Ti2MoB2 in P4/mbm
functional: r2SCAN
shear modulus: 163 GPa
elastic modulus (E): 395 GPa
Poisson's ratio ν: 0.21
density ρ: 6.19 g/cm³
bulk modulus −V(∂P/∂V): 228 GPa
elastic anisotropy (universal index): 0.02

Ta3NbMoS10 in R3m, #160
functional: r2SCAN+rVV10
distance between the nearest molybdenum and sulfur atoms: 2.43 Å
distance between the nearest tantalum and sulfur atoms: 2.46 Å
distance between the nearest niobium and sulfur atoms: 2.47 Å

La2InSbO7 in Imma
functional: r2SCAN
O 2p orbital occupancy per atom: 4.9
occupied O 2p band center relative to the valence band maximum: -2.15 eV

Ag2ZnSnTe3S in Cm, #8
functional: r2SCAN+rVV10
elastic tensor component C44: 18.1 GPa
elastic tensor component C55: 22.0 GPa
elastic tensor component C66: 7.9 GPa
elastic tensor component C15: 0.0 GPa
elastic tensor component C25: -0.1 GPa
elastic tensor component C35: 0.1 GPa

Zr6ON5 in C2/m, #12
functional: r2SCAN
remark: metallic, and in good metals electrons carry most of the heat
Pugh ratio (K/G): 1.81
longitudinal elastic wave velocity (v_l): 7.71 km s⁻¹
transverse elastic wave velocity v_t: 4.34 km s⁻¹
average elastic wave velocity v_m: 4.83 km s⁻¹
T_D: 627 K
κ_L,min: 1.7 W m-1 K-1

LaPdGe2 in Cmcm, #63
functional: r2SCAN
elastic tensor component C44: 49.5 GPa
elastic tensor component C55: 36.3 GPa
elastic tensor component C66: 50.3 GPa

Rb4CuGe2O7 in P-1, #2
functional: r2SCAN
cell volume per atom: 19.7 Å³/atom

Y2Ni3Zn in P6_3/mmc, #194
functional: r2SCAN
avg. Bader charge (Y): 1.47 e
avg. Bader charge (Ni): -0.84 e
avg. Bader charge (Zn): -0.41 e

La2Pt3AuZn4 in P-4m2, #115
functional: r2SCAN
cell volume per atom: 19.6 Å³/atom

MgSe2O5 in Pbcn
functional: r2SCAN
Pugh ratio (K/G): 1.66
longitudinal elastic wave velocity (v_l): 5.32 km s⁻¹
transverse elastic wave velocity v_t: 3.08 km s⁻¹
average elastic wave velocity v_m: 3.41 km s⁻¹
T_D: 428 K
κ_L,min: 1.1 W m-1 K-1

Am6HfO12 in R-3, #148
functional: r2SCAN
J_s: 1.43 T
Fermi-level spin polarization: 100 %

Zr3RhAu2Zn3 in P-62m
functional: r2SCAN
plasma frequency ω_p: 3.05 eV
v_F,rms: 3.35 ×10⁵ m/s
resistivity–mean free path product (ρλ): 20.5 ×10⁻¹⁶ Ω m²
minimum plasma energy ħω_p: 2.21 eV
Drude plasma energy (maximum over directions): 4.26 eV
resistivity–mean free path product along the best axis: 10.3 ×10⁻¹⁶ Ω m²

La4RhPtTe2 in P2/m, #10
functional: r2SCAN+rVV10
remark: metallic, and in good metals electrons carry most of the heat
Pugh ratio (K/G): 2.65
longitudinal elastic wave velocity (v_l): 3.58 km s⁻¹
transverse elastic wave velocity v_t: 1.79 km s⁻¹
average elastic wave velocity v_m: 2.01 km s⁻¹
T_D: 192 K
κ_L,min: 0.41 W m-1 K-1

C16H10Br2F4N6O2 in P-1, #2
functional: HSE06
theoretical lowest direct bandgap: 4.11 eV
theoretical band gap in the presence of spin-orbit coupling: 3.97 eV

CaIn2I2Br2 in C2/m, #12
functional: r2SCAN+rVV10
distance to the convex hull: 75 meV/atom
atomization energy per atom: 3.12 eV per atom
density ρ: 4.37 g/cm³
formation energy with SOC: -1.195 eV per atom

BaUBr6 in Cc, #9
functional: r2SCAN+rVV10
avg. Bader charge (Ba): 1.58 e
avg. Bader charge (U): 2.22 e
avg. Bader charge (Br): -0.63 e

Zr2CoRhSb2 in Pm
functional: HSE06
theoretical bandgap: 1.24 eV

Ca3LaRh2 in C2/m, #12
functional: r2SCAN
plasma frequency ω_p: 2.02 eV
v_F,rms: 2.77 ×10⁵ m/s
resistivity–mean free path product (ρλ): 36.4 ×10⁻¹⁶ Ω m²
minimum plasma energy ħω_p: 1.68 eV
Drude plasma energy (maximum over directions): 2.23 eV
resistivity–mean free path product along the best axis: 30.9 ×10⁻¹⁶ Ω m²

La2PdZn4Si3 in P-4m2
functional: r2SCAN
magnitude of the Pd quadrupole coupling constant: 59.8 MHz
highest Pd NQR frequency: 17.9 MHz

SrPt4Ga2 in P42/mnm
functional: r2SCAN
imaginary part of the interband dielectric function at 3 eV: 14
imaginary part of the interband dielectric function at 5 eV: 5.0

BaMgIn3 in I-4m2, #119
functional: r2SCAN
bulk modulus B_0: 40 GPa

La2Rh3PdGa4 in P-4m2
functional: r2SCAN
wavelength of the reflectance dip: 630 nm
reflectance at the local minimum of the reflection spectrum: 50 %

Ti2PTe in R3m
functional: r2SCAN
R at λ = 450 nm: 40 %
R at λ = 550 nm: 40 %
R at λ = 633 nm: 40 %
R at λ = 650 nm: 41 %

Pd2PtP in Pnma, #62
functional: r2SCAN
Pd 4d orbital occupancy per atom: 9.2
centroid of the occupied Pd 4d PDOS (E_F = 0): -3.46 eV
Pt 5d orbital occupancy per atom: 8.9
centroid of the occupied Pt 5d PDOS (E_F = 0): -3.62 eV
P 3p orbital occupancy per atom: 3.4
centroid of the occupied P 3p PDOS (E_F = 0): -6.22 eV

KZn4As2P in P4/mmm, #123
functional: r2SCAN
theoretical bandgap: 0.23 eV

Rh2VGe in Pmmn, #59
functional: r2SCAN
density of states at the Fermi level: 0.66 per eV per atom

K3Sr2SbO6 in C2/m, #12
functional: r2SCAN shifted to the HSE06 gap
direct optical absorption onset E_onset at 1 μm⁻¹: 4.40 eV
theoretical blueshift of the absorption onset from the bandgap: 0.39 eV
direct optical absorption onset E_onset at 10 μm⁻¹: 5.15 eV
589 nm absorption coefficient due to k-conserving transitions: 0.00 per μm
theoretical maximum power conversion efficiency of a 0.5 μm thick solar cell from direct absorption: 0.0 %

PbP6N12H4 in Fmm2, #42
functional: r2SCAN
avg. Bader charge (Pb): 1.44 e
avg. Bader charge (P): 3.66 e
avg. Bader charge (N): -2.10 e
avg. Bader charge (H): 0.45 e

P2N6H10S in P2_1/c, #14
functional: HSE06
theoretical lowest direct bandgap: 5.65 eV
theoretical band gap in the presence of spin-orbit coupling: 5.65 eV

CoRu7 in P-6m2, #187
functional: r2SCAN
magnetic moment: 0.00 μB/atom

Na2Au2Si in C2/c, #15
functional: r2SCAN
gold 5d density of states at the Fermi energy per eV per gold atom: 0.11
silicon 3p density of states at the Fermi energy per eV per silicon atom: 0.58

Sr3Ag3Au2 in Cmcm
functional: r2SCAN
bulk modulus B_0: 38 GPa